When an O atom (neighbours In at 2.07 Å (which has 4 O), In at 2.13 Å (5 O), In at 2.13 Å (5 O); 2.58 Å from the defect) at an O vacancy with one H 3.2 Å away (charge 0; as H on metal; the missing O was bonded to 3 In and 1 Ga; the metals nearest to the vacant site are In at 1.9 Å, Zn at 2.1 Å, In at 2.3 Å, Ga at 3.0 Å and Ga at 3.5 Å) in a-InGaZnO4 (low density, 5.53 g/cc) is calculated with LAK on r2SCAN geometries (remark: a learned potential made the glass; this form is never the stable one in HSE06), the s-orbital spin population in the atom's PAW sphere is 0.010 electrons and the atomic p spin population (PAW sphere) is 0.056 electrons.

When an In atom (neighbours O at 2.04, 2.13, 2.15 and 2.21 Å; nearest metal In at 3.14 Å; 3.73 Å from the defect) with the most spin in its sphere at an O vacancy holding one H (charge 0; as H on metal; the missing O was bonded to 4 In; nearest metals In at 2.0 Å, In at 2.3 Å, In at 2.4 Å, Ga at 3.4 Å and Ga at 3.6 Å) in amorphous In-Ga mixed oxide with a molar In-to-Ga ratio of 1:2 is calculated with LAK on r2SCAN geometries (remark: a learned potential made the glass; it may ionize in a larger cell; this form is never the stable one in HSE06), the s-orbital spin population in the atom's PAW sphere is 0.104 electrons, the atomic p spin population (PAW sphere) is 0.015 electrons and the spin-up minus spin-down d occupation in the atom's PAW sphere is -0.004 electrons.

We ran HSE06 on r2SCAN geometries on an In atom (neighbours O at 2.11, 2.16, 2.17, 2.17, 2.27 and 2.36 Å; nearest metal In at 3.02 Å; 4.2 Å from the defect) at an O vacancy holding one H (charge 0; as H on metal; the missing O was bonded to 1 In and 2 Ga; nearest metals Ga at 1.7 Å, In at 2.2 Å, Ga at 2.4 Å, Ga at 3.4 Å and Ga at 3.8 Å) in a-InGaZnO (In:Ga:Zn = 2:3:1) (remark: a learned potential made the glass; this form is never the stable one in HSE06) and found that its s-orbital spin population in the atom's PAW sphere is 0.003 electrons, its atomic p spin population (PAW sphere) is 0.002 electrons and its spin-up minus spin-down d occupation in the atom's PAW sphere is 0.001 electrons.

When an O atom (neighbours Ga at 1.90 Å (which has 3 O), Ga at 1.99 Å (6 O), Ga at 2.01 Å (4 O), Ga at 2.24 Å (5 O); 2.77 Å from the defect) at an O vacancy holding one H (charge 0; as H on metal; the missing O was bonded to 3 Ga; nearest metals Ga at 2.0 Å, Ga at 2.1 Å, Ga at 2.1 Å, Ga at 3.0 Å and Ga at 3.2 Å) in amorphous form of Ga2O3 is calculated with HSE06 on r2SCAN geometries (remark: a learned potential made the glass; this form is never the stable one in HSE06), the s-orbital spin population in the atom's PAW sphere is 0.007 electrons and the atomic p spin population (PAW sphere) is 0.057 electrons.